{"formula": "Ba10MgMn6O24F2", "sg": "P1", "xc": "r2SCAN+U shifted to the HSE06 gap", "calculated absorption onset relative to the band gap [eV]": 0.34, "absorption threshold for vertical transitions at α = 10 μm⁻¹ [eV]": 3.71, "direct-transition absorption coefficient α(589 nm) [per μm]": 0.00, "limiting efficiency of a 0.5-micrometre-thick solar cell based on the direct absorption spectrum [%]": 4.1}
{"formula": "ZnO", "sg": "No. 156", "xc": "r2SCAN shifted to the HSE06 gap", "calculated absorption onset relative to the band gap [eV]": 0.01, "absorption threshold for vertical transitions at α = 10 μm⁻¹ [eV]": 3.10, "direct-transition absorption coefficient α(589 nm) [per μm]": 0.00, "limiting efficiency of a 0.5-micrometre-thick solar cell based on the direct absorption spectrum [%]": 13.2}
{"formula": "U₃ZnRb₂S₈", "sg": "No. 160", "xc": "r2SCAN+rVV10 shifted to the HSE06 gap", "calculated absorption onset relative to the band gap [eV]": 0.07, "absorption threshold for vertical transitions at α = 10 μm⁻¹ [eV]": 2.43, "direct-transition absorption coefficient α(589 nm) [per μm]": 0.00, "limiting efficiency of a 0.5-micrometre-thick solar cell based on the direct absorption spectrum [%]": 15.4}
{"formula": "OsPuH₅", "sg": "No. 63", "xc": "r2SCAN shifted to the HSE06 gap", "calculated absorption onset relative to the band gap [eV]": 0.05, "absorption threshold for vertical transitions at α = 10 μm⁻¹ [eV]": 2.65, "direct-transition absorption coefficient α(589 nm) [per μm]": 0.00, "limiting efficiency of a 0.5-micrometre-thick solar cell based on the direct absorption spectrum [%]": 14.6}
{"formula": "InBiCs₂Br₆", "sg": "No. 14", "xc": "r2SCAN+rVV10 shifted to the HSE06 gap", "calculated absorption onset relative to the band gap [eV]": 0.08, "absorption threshold for vertical transitions at α = 10 μm⁻¹ [eV]": 2.28, "direct-transition absorption coefficient α(589 nm) [per μm]": 7.0, "limiting efficiency of a 0.5-micrometre-thick solar cell based on the direct absorption spectrum [%]": 29.3}
{"formula": "PuZn₂HgO₆", "sg": "No. 1", "xc": "r2SCAN shifted to the HSE06 gap", "calculated absorption onset relative to the band gap [eV]": 0.10, "absorption threshold for vertical transitions at α = 10 μm⁻¹ [eV]": 3.22, "direct-transition absorption coefficient α(589 nm) [per μm]": 0.00, "limiting efficiency of a 0.5-micrometre-thick solar cell based on the direct absorption spectrum [%]": 10.6}
{"formula": "Ni₃Na₃AsO₈", "sg": "No. 2", "xc": "r2SCAN+U shifted to the HSE06 gap", "calculated absorption onset relative to the band gap [eV]": 0.14, "absorption threshold for vertical transitions at α = 10 μm⁻¹ [eV]": 2.14, "limiting efficiency of a 0.5-micrometre-thick solar cell based on the direct absorption spectrum [%]": 25.0}
{"formula": "La₃AsO₃", "sg": "No. 12", "xc": "r2SCAN shifted to the HSE06 gap", "calculated absorption onset relative to the band gap [eV]": 0.13, "absorption threshold for vertical transitions at α = 10 μm⁻¹ [eV]": 2.19, "limiting efficiency of a 0.5-micrometre-thick solar cell based on the direct absorption spectrum [%]": 24.2}